{"compound": "IGZO", "space_group": "P2/m", "system": "silicon substitutional on gallium complexed with a fluorine interstitial defect, Ga and Zn ordered in rows, charge +1, spin 1/2, about C1 symmetry, nucleus: Ga with 4 O at 1.82 to 1.86 Å, 1.82 Å from the atom with the most spin", "method": "DD-PBE0 on HSE06 geometries", "remark": "a lower, rearranged state exists; the isotropic part lacks core polarization", "A_iso(⁶⁹Ga) [MHz]": -78.7, "⁶⁹Ga anisotropic hyperfine parameter b (A∥ = a + 2b) [MHz]": -0.75}
{"compound": "ligand substitution [Ni(H2O)6]²⁺ + H2NSO3⁻ ⇄ [Ni(H2NSO3)(H2O)5]⁺ + H2O in aqueous medium", "system": "ligand, in any protonation state: sulfamate", "method": "r2SCAN-D4/SMD//B3LYP-D4 with 12 explicit outer waters", "remark": "the same calculation in ωB97M-V/SMD missed its lab check; the method's mean absolute error on like measurements is 1.9 log units", "log K for binding at 25 °C": 3.2}
{"compound": "Co substituting for Al at the Σ5 (310)[001] symmetric tilt grain boundary in CsCl-type RuAl", "system": "one solute atom per 0.84 nm²", "method": "PBEsol", "remark": "not checked against measurements; the host has moments that may be an artifact", "Rice-Wang embrittlement energy per solute atom, signed negative for embrittlers and positive for cohesion enhancers, solute at its lowest-energy site on either fracture surface [eV]": 0.45}
{"compound": "monoclinic zirconia", "system": "gold interstitial defect, μ_i = μ_i(pure element) for every species", "method": "HSE06", "remark": "a lower state may be missing; not checked against measurements", "defect formation energy with E_F halfway between the VBM and CBM [eV]": 5.26, "favored charge state for the Fermi level at the gap center [e]": 1, "charge-state +3 formation energy (E_F at the VB maximum) [eV]": -1.88, "charge-state +1 formation energy (E_F at the VB maximum) [eV]": 2.63, "charge-state -1 formation energy (E_F at the VB maximum) [eV]": 10.21}
{"compound": "0.25 ML O(hcp)/Ru(0001)-(2×2)", "system": "surface Ru atom (bonded to H and 9 Ru; 1.2 Å below the adsorbate-free surface's top heavy atom) beside reacted AlH3(NMe3) (split into C3H11AlN (on O and Ru) and H (on Ru)), adsorbate coverage of 0.99 per nm²", "method": "r2SCAN on r2SCAN+rVV10 geometries", "remark": "other products may be lower", "atoms-in-molecules (AIM) charge on Ru in the ground state [e]": 0.04, "atoms-in-molecules (AIM) charge on Ru with the core vacancy present and its charge counted [e]": -0.26}
{"compound": "solid Bi(C7H14NS2)3 (C7H14NS2 has SMILES CCCCN(CC)C(=S)[S-])", "system": "molecular crystal, space group P-1, Z = 2 in the primitive cell", "method": "r2SCAN+rVV10//rev-vdW-DF2", "remark": "the same calculation in rev-vdW-DF2 missed its lab check on differences between like compounds", "static energy of sublimation ΔE_sub, phonons and molecular vibrations excluded [kJ/mol]": 261.2, "sublimation enthalpy at 298 K from the static energy with a −2RT correction [kJ/mol]": 256.3}
{"compound": "amorphous InGaZnO_x (In/Ga/Zn molar ratio 1/1/4)", "system": "Zn atom (bonded to 4 O; 2.55 Å from the defect) at interstitial H (charge +1; as a hydroxyl; nearest metals Zn at 2.3 Å, Ga at 2.5 Å, Zn at 2.5 Å, In at 2.6 Å and Zn at 2.9 Å)", "method": "HSE06 on r2SCAN geometries", "remark": "such values missed their lab check; a learned potential made the glass; includes a lasting rearrangement of the glass", "nuclear quadrupole coupling constant C_Q of ⁶⁷Zn [MHz]": 23.3}
{"compound": "isolated In atom on suspended pristine bilayer SiO2 (hexagonal)", "method": "RPBE on r2SCAN+rVV10 geometries", "remark": "the same calculation in r2SCAN+rVV10 missed its lab check", "E_sheet + E_free atom − E_sheet+atom at the most stable site [eV]": -0.16, "energy at the penetration transition state, referenced to the free atom [eV]": 2.41}
{"compound": "the gas-phase dissociative ionization e⁻ + GeCpMe3 → GeMe3⁺ + Cp + 2 e⁻", "method": "r2SCAN-D4//ωB97X-D3(BJ)", "remark": "not checked against measurements", "E_th (thermochemical, 0 K) [eV]": 8.93}
{"compound": "substitutional Cu impurity at a lattice site 3.0 Å beneath the (100) surface of Mo", "method": "RPBE on rescaled rev-vdW-DF2 geometries", "remark": "the same calculation in rev-vdW-DF2 missed its lab check on pure metals", "substitution energy of Cu for Mo relative to bulk Cu and bulk Mo [eV]": 1.04, "segregation energy relative to the equivalent site 4.6 Å below the surface (negative if this site is favored) [eV]": -0.23}
{"compound": "gas-phase dissociative electron attachment e⁻ + MoOCl(OiPr) → MoCl(OiPr)⁻ + O", "method": "r2SCAN-D4//ωB97X-D3(BJ)", "remark": "not checked against measurements", "E_th (thermochemical, 0 K) [eV]": 5.43}
{"compound": "tantalum nitride", "space_group": "P-6m2", "system": "molybdenum diffusing by the vacancy mechanism, occupying the Ta lattice site, associated with a missing Ta atom", "method": "optB86b-vdW on r2SCAN geometries", "remark": "not checked against measurements", "solute–vacancy binding energy (positive = attractive) [eV]": 0.20}
{"compound": "amorphous InGaZnO_x (In/Ga/Zn molar ratio 2/3/1)", "system": "H atom (neighbours Ga at 1.60 Å (which has 3 O), In at 1.89 Å (5 O); nearest O at 2.53 and 2.63 Å) at an O vacancy holding one H (charge +1; as H on metal; the missing O was bonded to 2 In and 1 Ga; nearest metals Ga at 1.7 Å, In at 2.1 Å, In at 3.3 Å, In at 3.5 Å and Ga at 3.6 Å)", "method": "r2SCAN", "remark": "such values missed their lab check, which had only other elements; a learned potential made the glass", "nuclear quadrupole coupling constant C_Q of ²H [MHz]": 0.095, "asymmetry parameter of the nuclear quadrupole interaction": 0.15}
{"compound": "isolated neutral S–Ir atom pair", "system": "lowest state found, referenced to the free atoms", "method": "scalar-relativistic CCSD(T)", "remark": "not checked against measurements; lacks spin-orbit coupling, which matters here", "two-body interaction energy at 1 Å separation [eV]": 125.2, "two-body interaction energy at 1.1 Å separation [eV]": 76.23, "two-body interaction energy at 1.2 Å separation [eV]": 45.40, "two-body interaction energy at 1.3 Å separation [eV]": 26.08, "two-body interaction energy at 1.4 Å separation [eV]": 13.87, "two-body interaction energy at 1.5 Å separation [eV]": 6.164}
{"compound": "the Σ99 (557)[1-10] symmetric tilt grain boundary in fcc Au", "method": "PBEsol", "remark": "not checked against measurements; a lower structure may exist; the work of separation may be too high; may depend on the cell's size", "W_sep [J/m2]": 1.79}
{"compound": "amorphous InGaZnO_x (In/Ga/Zn molar ratio 2/1/3)", "system": "O atom (neighbours Zn at 1.96 Å (which has 3 O), Zn at 1.97 Å (4 O), In at 2.20 Å (4 O); 2.6 Å from the defect) at an O vacancy (charge +1; the missing O was bonded to 1 In and 2 Zn; nearest metals Zn at 1.6 Å, In at 2.0 Å, Zn at 2.5 Å, Zn at 3.3 Å and Zn at 3.4 Å)", "method": "r2SCAN", "remark": "a learned potential made the glass; the structure isn't a minimum in HSE06; it may ionize in a larger cell; this form is never the stable one in HSE06", "local s spin magnetization inside the PAW sphere [electrons]": 0.013, "p component of the local spin magnetization in the PAW sphere [electrons]": 0.112}
{"compound": "zinc-blende GaAs", "space_group": "F-43m", "system": "N on As's site next to a vacancy of Ga, charge -1, spin 1, about Cs symmetry, nucleus: As with 4 Ga at 2.45 to 2.48 Å, 4.08 Å from the atom with the most spin, mean of 2 alike", "method": "DD-PBE0 on HSE06 geometries", "remark": "the isotropic part lacks core polarization", "⁷⁵As isotropic hyperfine coupling constant a_iso [MHz]": 7.82, "⁷⁵As dipolar hyperfine coupling A_dip (A∥ = A_iso + 2A_dip) [MHz]": 8.84}
{"compound": "gas-phase reaction Pt(MeCp)Me3 → PtMe3 + MeCp", "method": "a collision-limit estimate on ωB97M-V//PBE0-D3(BJ)", "remark": "not checked against measurements", "log₁₀ of the upper-bound high-pressure-limit rate coefficient in s⁻¹ at 200 °C": -12.4, "log₁₀ of the upper-bound high-pressure-limit rate coefficient in s⁻¹ at 300 °C": -6.6, "log₁₀ of the upper-bound high-pressure-limit rate coefficient in s⁻¹ at 400 °C": -2.5}
{"compound": "one Mn atom on free-standing monolayer 1T-PtS2 with one S vacancy in the upper face", "method": "r2SCAN+rVV10", "remark": "not checked against measurements; from below, a trap on the path costs more to leave", "activation energy for passing through the sheet from above, starting from the landing site [eV]": 1.98, "activation energy for passing through the sheet from below, starting from the landing site [eV]": 1.38}
{"compound": "Ga-substitutional Si in freestanding ML GaSe", "method": "HSE06", "favoured charge state q for E_F in the middle of the gap [e]": 1, "upper end of the range of stable charges [e]": 1, "most negative stable charge state [e]": -1}
{"compound": "intermediate in the aqueous cleavage of the Ge-F bond of Ge(OH)3-F by OH⁻", "system": "3 further explicit waters, etchant at 1 mol/L, associative path; at this point: adduct", "method": "ωB97M-V/SMD//B3LYP-D4", "Wiberg bond index (WBI) for the Ge-F bond to the departing group": 0.45, "IAO-derived charge of the germanium center [e]": 1.75, "leaving F atom charge (IAO) [e]": -0.67}
{"compound": "c-silicon", "system": "carbon interstitial defect complexed with a hydrogen interstitial defect, charge -1, C1 symmetry, local vibrational mode: the 6th highest of 6", "method": "r2SCAN", "¹²C→¹³C isotope shift of the harmonic frequency for the defect's C atom [cm^-1]": -3.5}
{"compound": "aqueous conversion of [Ti(OH)4(H2O)2] (octahedral, singlet) to [Ti(OH)4] (tetrahedral, singlet)", "system": "atom balance closed with H2O(liq)", "method": "ωB97M-V/SMD//B3LYP-D4 with 12 explicit outer waters and a learned potential's vibrations", "remark": "not checked against measurements; unsure by about 10 kJ/mol", "standard-state Gibbs free energy change (25 °C) [kJ/mol]": 4.0}
{"compound": "isolated neutral Cl–Ge atom pair", "system": "lowest state found, referenced to the free atoms", "method": "scalar-relativistic CCSD(T)", "remark": "not checked against measurements", "two-body interaction energy at 0.9 Å separation [eV]": 133.0, "two-body interaction energy at 1 Å separation [eV]": 87.72, "two-body interaction energy at 1.1 Å separation [eV]": 57.42, "two-body interaction energy at 1.2 Å separation [eV]": 36.56, "two-body interaction energy at 1.3 Å separation [eV]": 22.27, "two-body interaction energy at 1.4 Å separation [eV]": 12.65}